We ran r2SCAN+rVV10//rev-vdW-DF2 on the reaction Ru(PhEt)* → Ru(cyclo[C(CHCH3)CHCHCHCHCH])* + H* on Ru(10-11) (PhEt: ethylbenzene) (remark: the same calculation in rev-vdW-DF2 missed its lab check) and found that its activation barrier relative to the adsorbed reactant is 0.56 eV.

We ran RPBE//rev-vdW-DF2 on the reaction Mo(CH3NCH2)(N(CH3)2)3* → Mo(N(CH3)2)3* + CH3NCH2* on Mo(110) and found that its activation barrier relative to the adsorbed reactant is 0.29 eV.